Calculated properties

Within r2SCAN, tetragonal Ca-Sn compound CaSn in I4/mmm is found to have an E_form of -0.71 eV/atom. Measurements on CaSn (Cmcm) find a formation enthalpy of -38 kcal/mol (298 K).

Nb4WIr5 in P4/mmm was studied in r2SCAN, where its E_form equals -0.53 eV/atom.